r2SCAN run on CaHgO2 in R-3m finished: magnetic moment = 0.00 μB per atom
r2SCAN run on TaNi2Pd in P21/m finished: magnetic moment = 0.00 μB per atom
r2SCAN run on Ba3YCu4O8 in P4/mmm (remark: the magnetic order is undecided) finished: magnetic moment = 0.02 μB per atom
r²SCAN+rVV10 run on PdCu2Be3 in P-3m1 finished: magnetic moment = 0.00 μB per atom
r2SCAN run on V2CN in P63/mmc (remark: the magnetic order is undecided) finished: magnetic moment = 0.18 μB per atom
r²SCAN+rVV10 run on SrBiGe(OH)Se3 in C2/m finished: magnetic moment = 0.00 μB per atom
r²SCAN+D3 run on OsCl3 in P63/mcm (remark: the magnetic order is undecided) finished: magnetic moment = 0.05 μB per atom
r2SCAN run on SrThRh2 in Pmmn finished: magnetic moment = 0.00 μB per atom